amorphous In-Ga-Zn oxide (In:Ga:Zn = 1:1:4), O atom (bonded to 1 Ga and 3 Zn; 2.60 Å from the defect) at interstitial H (charge -1; as H on metal; nearest metals Ga at 1.6 Å, In at 2.2 Å, Zn at 2.5 Å, In at 3.4 Å and Ga at 3.5 Å)
functional: HSE06 on r2SCAN geometries
remark: such values missed their lab check; a learned potential made the glass; usually not the lowest form at this charge; includes a lasting rearrangement of the glass
C_Q(¹⁷O): -1.71 MHz

gas-phase dissociation Co(CO)(NO)(SMe2) → Co(CO)(NO) + Me2S
functional: ωB97M-V//ωB97X-D3(BJ)
remark: not checked against measurements; spin-contaminated
BDE(0 K): 1.17 eV

gas-phase reaction RuO4 + SiCl(OSiH3)3 → RuO3(OSi(OSiH3)3)Cl, second reactant: a molecular model of a chloride; surface modeled: silica
functional: ωB97X-D3(BJ)
remark: a species has a lower, rearranged form
ΔSr(T = 298 K, P = 1 bar): -165.5 J/(mol K)
ZPE correction to ΔH_rxn: 2.7 kJ/mol

a-InGaZnO4 obtained at a quenching rate of 3 K ps⁻¹, O atom (bonded to 2 In, 1 Ga and 1 Zn; 2.56 Å from the defect) at interstitial H (charge -1; as H on metal; nearest metals Ga at 1.7 Å, Zn at 1.8 Å, Ga at 2.5 Å, In at 2.9 Å and In at 3.2 Å)
functional: DFT-r2SCAN
remark: such values missed their lab check; a learned potential made the glass; usually not the lowest form at this charge
C_Q(¹⁷O): -1.04 MHz
asymmetry parameter η of the electric field gradient tensor: 0.44

Si (elemental silicon), Al_Si–B_Si pair, charge -1, spin 1/2, about C3v symmetry, nucleus: Si with 4 Si at 2.36 to 2.37 Å, 6.11 Å from the atom with the most spin, mean of 3 alike
functional: r2SCAN on HSE06 geometries
remark: probably depends on the cell's size
site spin magnetisation (Voronoi-cell integration): 0.017 electrons

[GeCl3(OH)3]²⁻ + H⁺ + Cl⁻ ⇌ [GeCl4(OH)2]²⁻ + H2O in water
functional: r2SCAN-D4/SMD//B3LYP-D4 with 12 explicit outer waters
remark: not checked against measurements, and ωB97M-V/SMD's mean absolute error on binding constants is 1.8 log units; a species often fell apart among outer waters
log10 equilibrium constant (25 °C): -3.4

the gas-phase ion-pair formation e⁻ + [LiH]2 → LiH⁺ (as loosely held pieces) + LiH⁻ + e⁻
functional: B2GP-PLYP-D3(BJ)//ωB97X-D3(BJ)
remark: not checked against measurements
thermochemical threshold Eth(0 K): 9.31 eV

Li in place of Zn at the 180° domain wall on (11-20) in wurtzite ZnO, the armchair inversion boundary, charge -1, one defect per 116 Å² of wall, wall moving held flat
functional: HSE06 on r2SCAN+rVV10 geometries
remark: not checked against measurements
domain-wall motion barrier without the defect, for the same wall area: 0.965 eV

fcc Ir [Fm-3m]
functional: DFT-PBEsol
remark: not checked against measurements
electron-phonon coupling constant λ: 0.398
electron–phonon transport coupling parameter: 0.443
Allen-Dynes logarithmic average phonon frequency: 18.4 meV
experiment: electron–phonon coupling constant = 0.34 (by McMillan's formula, from Tc and Debye temperature with mu* = 0.13)

H2S adsorbed on bare NiSi(010), in the setting Pnma, whose b is the shortest axis, coverage 0.89 per nm², intact
functional: vdW-DF2
remark: the thin slab distorts; the surface is metastable, as it has a lower form; at best metastable, as a reacted form is lower in r2SCAN+rVV10; a bond of the surface opens
minimum S-Ni distance between adsorbate S and surface Ni: 2.34 Å

surface reaction Mo(CO)2_ads → Mo(CO)_ads + CO_ads on Mo(321) with a N precoverage of 10.8 × 10¹⁴ atoms/cm², A = 1.11 nm²
functional: r2SCAN+rVV10//rev-vdW-DF2
remark: the same calculation in rev-vdW-DF2 missed its lab check on clean surfaces' barriers; the surface itself rearranges; the layer rearranges into a higher form than its reference, and a lower one may exist; the layer has a lower arrangement that the search missed; the search may have missed a lower arrangement of the layer; only an estimate, as no saddle converged
activation energy from the adsorbed reactant: 0.80 eV

dissociative electron capture by NiO yielding Ni⁻ + O in the gas phase
functional: ωB97M-V//ωB97X-D3(BJ)
remark: not checked against measurements; the double hybrid and the other functionals disagree
thermochemical threshold Eth(0 K): 2.58 eV

F⁺ fragment ion production via e⁻ + AsF2Br → AsFBr + F⁺ + 2e⁻ in the gas phase
functional: PBE0-D3(BJ)//ωB97X-D3(BJ)
remark: not checked against measurements
thermochemical threshold Eth(0 K): 21.98 eV

gas-phase dissociative electron attachment e⁻ + GaMe2(nPr) → GaMe(nPr) + CH3⁻
functional: ωB97M-V//ωB97X-D3(BJ)
remark: not checked against measurements
thermochemical threshold Eth(0 K): 3.19 eV

InP (F-43m) with 6.25% of the In atoms replaced by Si (1.2×10²¹ cm⁻³), without spin-orbit coupling, r2SCAN+rVV10 cell size and shape kept as before doping, periodically spaced neutral dopants
functional: DFT-r2SCAN
remark: not checked against measurements; the sampled k-points may miss some valleys
penetration of the Fermi level into the conduction band of the impurity-free host with as many electrons in a uniform positive background: 1.031 eV

monoclinic hafnium(IV) oxide, Mg_Hf, N↑ − N↓ equivalent to 1 μB at q = +1 and 0 μB at q = 0
functional: DFT-HSE06
remark: the same atoms are lower as another defect; from an extrapolated curve; such values missed their lab check
relaxation energy in charge state +1, from the equilibrium geometry of charge state 0: 0.98 eV
S (q = +1, from the q = 0 geometry): 25

rutile TiO2 with 2 Lu_Ti and 1 V_O per 16-f.u. cell, stress-free P1 phase, most stable arrangement tested, ideal rutile frame with a ≤ b, single-domain state at fixed strain and 0 K
functional: DFT-PBEsol
remark: the same calculation in r2SCAN+rVV10 missed its lab check; the rutile cell can't hold a distortion that may lower it; the cell is polar, so this may be a frozen ferroelectric's response; undoped rutile TiO2 comes out much too soft
lowest principal static dielectric constant: 33.9
middle eigenvalue of the static dielectric tensor: 94.3
largest eigenvalue of the static dielectric tensor: 203

H interstitial close to the Si(110)/SiO2 interface, amorphous SiO2 layer, 5.2 Å away from interface 2, bonded to 1 oxygen when the charge is +1 and to 1 silicon when it is -1
functional: DFT-r2SCAN
remark: one site in one model; a lower state of another sort isn't counted; the same calculation in HSE06 missed its lab check
effective U for charge state 0: -0.92 eV

rutile TiO2 with 2 Al_Ti and 1 V_O per 8-f.u. cell, (110) film commensurately strained to a SnO2 substrate, minimum-energy configuration among those examined, P1, ideal rutile axes ordered a ≤ b
functional: DFT (LDA)
remark: the same calculation in r2SCAN+rVV10 missed its lab check; the cell is polar, so this may be a frozen ferroelectric's response; r2SCAN+rVV10 missed a lab check of how strain shifts anatase's soft mode; undoped rutile TiO2 comes out much too soft
soft TO mode frequency for E ∥ a: 95 cm-1
b-axis soft-mode frequency: 95 cm-1
soft-mode frequency along the c axis: 78 cm-1
a-axis soft-mode contribution normalized to the a-axis ionic dielectric constant: 0.19
fraction of the b-axis ionic permittivity due to the soft mode: 0.10
ratio of the soft-mode dielectric strength to the ionic permittivity along c: 0.32

the gas-phase reaction [Al(NEt2)3]2 → 2 Al(NEt2)3
functional: r2SCAN-D4//PBE0-D3(BJ)
remark: not checked against measurements
dissociation enthalpy at 298 K: 181.1 kJ/mol

WCl3 on W(110)
functional: r2SCAN+rVV10//rev-vdW-DF2
remark: the same calculation in rev-vdW-DF2 missed its lab check on binding energies; some starts fell apart, so it may be short-lived
harmonic Gibbs free energy of adsorption at 10 Pa and 200 °C: -4.34 eV
harmonic Gibbs free energy of adsorption at 10 Pa and 300 °C: -4.05 eV
harmonic Gibbs free energy of adsorption at 10 Pa and 400 °C: -3.76 eV

anation of [Al(H2O)6]³⁺ by CHO2⁻ in aqueous medium to yield [Al(CHO2)(H2O)5]²⁺ and H2O, ligand, in any protonation state: formate
functional: ωB97M-V/SMD//B3LYP-D4 with 12 explicit outer waters plus a DLPNO-CCSD(T) correction found without them
remark: the same calculation in ωB97M-V/SMD missed its lab check; the method's mean absolute error on like measurements is 2.3 log units
log10 of the complex formation constant at 25 °C: 1.9

hydroxylated α-Al2O3(0001) surface (15.3 bridging OH nm⁻²), reaction O-H* + SiH3(NiPr2) → O-SiH3* + HNiPr2 (first ligand exchange), surface supercell of 1.37 nm²
functional: r2SCAN+rVV10
remark: this method missed its lab check on barriers
barrier height referenced to the adsorbed state: 0.98 eV
apparent barrier referenced to separated reactants: 0.32 eV
reverse activation energy from the adsorbed products: 1.54 eV
ΔE‡_overall, largest rise from any state to a subsequent one, desorption step included: 0.98 eV

oxygen vacancy near the a-Al2O3/a-InGa3Zn2O8 interface, 1.7 Å into the amorphous InGa3Zn2O8 from interface 2, total charge 0, reaction: the O vacancy + H2 → 2 H on its cations
functional: DFT-r2SCAN
remark: one path at one site in one model; more than one step, with one saddle converged; only H's modes are counted; not checked against measurements
zero-point energy correction to the forward activation energy, with hydrogen: -0.110 eV
forward-barrier shift from zero-point motion with deuterium: -0.078 eV
change in reverse barrier height due to zero-point energy, H case: -0.100 eV
zero-point vibrational energy correction to the reverse activation barrier, deuterium isotope: -0.071 eV
zero-point energy of the products minus that of the reactants, with hydrogen: -0.009 eV
ΔZPE of reaction for D: -0.007 eV

amorphous SiO2 with 4.1 OH per nm², (cyclopentadienyl)tris(dimethylamido)hafnium adsorbed on a full inhibitor layer of benzotriazole (bound by benzotriazole + OH* → C6H4N3* + H2O; 2.1 per nm²), less one molecule per cell,, 1.45 nm² cell
functional: HSE06-D3(BJ)//r2SCAN+rVV10
remark: not checked against measurements; one patch of a glass that a learned potential made; the reference layer relaxed to a lower form; the slab has a lower form
molecular E_ads, negative for exothermic adsorption: -1.01 eV

4H-carborundum, Va_Si–F_i pair, 4H polytype, charge -1, spin 1, on the hexagonal site of Si, about Cs symmetry, nucleus: C with 4 Si at 1.87 to 1.90 Å, 2.89 Å from the atom with the most spin, mean of 2 alike
functional: DFT-HSE06
isotropic HFCC for ¹³C: 7.33 MHz
axial component b of the carbon-13 hyperfine tensor (A∥ = a + 2b): 1.47 MHz
site spin magnetisation (Voronoi-cell integration): 0.026 electrons
s-orbital spin population in the atom's PAW sphere: 0.003 electrons
PAW-sphere p spin population of the atom: 0.014 electrons

D022 NbAl3 [I4/mmm]
functional: r2SCAN+rVV10//rev-vdW-DF2
remark: not checked against measurements
Gibbs free energy of formation at 200 °C (harmonic approximation): -0.441 eV per atom
Gibbs free energy of formation at 300 °C (harmonic approximation): -0.433 eV per atom
Gibbs free energy of formation at 400 °C (harmonic approximation): -0.425 eV per atom

gas-phase dissociative electron attachment e⁻ + TiCpBr3 → TiBr3 + Cp⁻
functional: ωB97M-V//ωB97X-D3(BJ)
remark: not checked against measurements
thermochemical threshold Eth(0 K): 1.21 eV

F atom loss from gaseous CuHF to form CuH
functional: r2SCAN-D4//ωB97X-D3(BJ)
remark: not checked against measurements
BDE(0 K): 3.52 eV

the gas-phase dissociation Te(vinyl)2⁻ → Te(vinyl) + C2H3⁻
functional: ωB97M-V//ωB97X-D3(BJ)
remark: not checked against measurements; the ion is at best metastable
ΔE_diss(0 K): 1.53 eV

aqueous equilibrium [MoO3(OH)]⁻ + C2H5NO2 ⇌ [MoO3(C2H4NO2)(H2O)]⁻, ligand, in any protonation state: glycinate
functional: PBE0-D3(BJ)/SMD//B3LYP-D4 with 12 explicit outer waters
remark: not checked against measurements, and ωB97M-V/SMD's mean absolute error on binding constants is 1.8 log units
log10 equilibrium constant (25 °C): -2.6

GaP (gallium monophosphide), P_Ga, most stable configuration of each charge state
functional: DFT-HSE06
remark: not checked against measurements
change in defect formation energy at -1.5% volumetric strain under hydrostatic deformation, charge state 0: -16 meV
change in defect formation energy at +1.5% volumetric strain under hydrostatic deformation, charge state 0: 10 meV
strain-induced change in formation energy of the defect in charge state 0, most favourable orientation, (001) biaxial strain of -2%: -36 meV
strain-induced change in formation energy of the defect in charge state 0, most favourable orientation, (001) biaxial strain of +2%: 5 meV
ΔE_form (-1% strain, uniaxial stress ∥ [110], q = 0, most stable orientation): -38 meV
ΔE_form (+1% strain, uniaxial stress ∥ [110], q = 0, most stable orientation): -30 meV